DFT results

| Formula | Symmetry | System | measured | Functional | Remark | Result |
|---|---|---|---|---|---|---|
| Ag2 Pb1 Se2 | P-3m1 | - | - | vdW-DF2 | - | theoretical min. direct gap 0.585 eV |
| Br6 K2 S1 | Fm-3m | cell parameters taken from K2SCl6 | - | hybrid DFT (HSE06) | - | theoretical min. direct gap 2.259 eV |
| ordered Mg0.5Hg0.5S | P3m1 | uniaxially strained by +2.25% along [1-100], zero transverse strain | - | r2SCAN+D3(BJ) | - | theoretical min. direct gap 0.897 eV |
| Ag1 Ca1 O4 Sb1 | I-4 | - | - | HISS | doubtful: it relaxed to a cell whose proportions differ from the given one's by over 8% | theoretical min. direct gap 3.915 eV; harmonic average of the effective mass of holes over crystal directions 6.277 mₑ |
| As1 Ba1 Hg1 Rb1 | F-43m | - | - | PBEsol+D3(BJ) | - | theoretical min. direct gap 0.940 eV |
| S3 Si1 Tl1 | P-31m | (0001) in-plane biaxial strain of +0.5% | - | HISS | - | theoretical min. direct gap 1.916 eV |
| ordered TlAuSe1.5S0.5 | Amm2 | +1.2% uniaxial strain parallel to [010] | - | hybrid DFT (HSE06) | doubtful | theoretical min. direct gap 1.277 eV |
| K1 S1 Tl1 | P3m1 | cell parameters taken from RbTlS | - | hybrid DFT (HSE06) | - | theoretical min. direct gap 2.230 eV |
| SrTa2S5O | Cm | - | - | hybrid DFT (HSE06) | - | theoretical min. direct gap 2.139 eV |
| Zn2SeTe | R3m | - | ZnSe0.5Te0.5 (alloy, F-43m): band gap = 2.12 eV | mBEEF | - | theoretical min. direct gap 1.142 eV |
| Cd2 Mg1 S2 Te1 | P3m1 | pressure: 3 GPa | - | GW (G₀W₀@PBE) | - | theoretical min. direct gap 0.803 eV |
| Na5BrI4 | I4/mmm | - | - | PBEsol+D3(BJ) | - | theoretical min. direct gap 3.939 eV |
| Ba3 O1 S2 | P-3m1 | - | - | OFR2 | - | theoretical min. direct gap 2.204 eV |
| Al3PSb2 | I-4m2 | at 1.5 GPa | - | hybrid DFT (HSE06) | - | theoretical min. direct gap 1.511 eV |
| Ge2 N4 Si1 | R3m | - | - | DFT (r2SCAN) | - | theoretical min. direct gap 2.507 eV |
| Cs1 Li1 Se1 | P-6m2 | - | - | hybrid DFT (HSE06) | - | theoretical min. direct gap 3.136 eV |